r2SCAN molecular dynamics predicts that the recoil ejection of HfCl from the surface of rearranged form of bare monoclinic HfO2(001), then modified (added HCl: 0.9 per nm²) (E_kick = 18.75 eV away from the surface along its normal, on HfCl as a whole incl. bridging ligands, single run, 5 Hf-O and 1 Cl-Hf anchoring bonds, Hf 1.97 Å below the topmost atom, 1.06 nm² cell, 0 K) has a gain in potential energy (at 112.3 fs) of 10.26 eV, a gain in potential energy (at 137.8 fs) of 11.31 eV, a gain in potential energy (at 166.3 fs) of 11.96 eV, a gain in potential energy (at 200.8 fs) of 12.75 eV and a gain in potential energy (at 239.8 fs) of 13.64 eV.